monolayer of MoS2 with S replaced by O at 2.9 per nm², recoil ejection of Mo from the surface, Mo given 19.8 eV along the outward surface normal, 4 Mo-S and 2 Mo-O bonds to the rest of the surface, Δz = 1.66 Å below the highest atom, 1.40 nm² cell, 0 K, single run
functional: r2SCAN molecular dynamics
surface-normal KE of Mo (t = 8.64 fs): 16.53 eV
surface-normal KE of Mo (t = 18.78 fs): 11.49 eV
surface-normal KE of Mo (t = 28.39 fs): 10.16 eV
surface-normal KE of Mo (t = 40.42 fs): 9.28 eV
surface-normal KE of Mo (t = 53.16 fs): 7.79 eV
surface-normal KE of Mo (t = 64.91 fs): 5.96 eV